Calculated properties

sodium tin sulfide (Na2SnS3) (Cc, #9) / r²SCAN, static, by perturbation theory / zero-frequency second-order non-linear optical coefficient d of the powder 8.41 pm/V / max. static d_eff (all polarizations parallel) 14.60 pm/V